DFT results

Q: What does DFT-r2SCAN give for F on O's site in amorphous In-Ga-Zn oxide (In:Ga:Zn = 1:4:1) (charge -1, as a fluoride ion, with two electrons trapped near it, with F bonded to Ga at 1.88 Å, Zn at 2.26 Å) (remark: a learned potential made the glass)?
A: The highest defect-mode frequency in the harmonic, fixed-host approximation is 417 cm-1 and the Bader effective charge of that F is -0.80 e.